First-principles data

a Si dangling bond (backed by two Si and one O) near the interface of HfSiO4 on Si(001), 0.7 Å into the Si from interface 1, the upper (001) face of Si against HfSiO4, total charge 0, reaction: among the atoms of Si• + HCl, a step that breaks O-Hf and O-H and forms Si-H and Si-Cl
functional: r2SCAN+rVV10
remark: one path at one site in one model; not checked against measurements
energy of the reaction-path end point relative to the neutral dangling bond and HCl at infinite separation: -0.53 eV

a Si dangling bond (backed by two O and one Si) near the interface of SiO2 on Si(111), 1.4 Å into the amorphous SiO2 from interface 1, total charge 0, reaction: Si• + HCl → Si-Cl + H
functional: RPBE
remark: one path at one site in one model; the released atom ends up bonded, not free; not checked against measurements
energy of the reaction-path end point relative to the neutral dangling bond and HCl at infinite separation: -0.14 eV

Si3≡Si• dangling bond near the Al₂O₃/Si(001) interface, 0.5 Å into the Si from interface 2, the lower (001) face of Si against Al2O3, total charge 0, reaction: among the atoms of Si• + HCl, a step that breaks O-H
functional: r2SCAN meta-GGA
remark: one path at one site in one model; the path dips below its end; not checked against measurements
energy of the reaction-path end point relative to the neutral dangling bond and HCl at infinite separation: 0.28 eV

near-interface Ga dangling bond with three N back-bonds at SiO₂ on both polar faces of GaN, 0.7 Å into the GaN from interface 1, the Ga face, (0001), of GaN against SiO2, total charge 0, reaction: Ga• + HCl → Ga-Cl + H
functional: r2SCAN meta-GGA
remark: one path at one site in one model; the released atom ends up bonded, not free; an end point may not be fully relaxed; not checked against measurements
energy of the reaction-path end point relative to the neutral dangling bond and HCl at infinite separation: 0.98 eV

near-interface trivalent silicon (two Si back bonds, one O back bond), HfO₂ on Si(001), 0.6 Å into the Si from interface 2, the lower (001) face of Si against HfO2, total charge 0, reaction: Si• + HCl → Si-Cl + H
functional: r2SCAN meta-GGA
remark: one path at one site in one model; the released atom ends up bonded, not free; not checked against measurements
energy of the reaction-path end point relative to the neutral dangling bond and HCl at infinite separation: -0.32 eV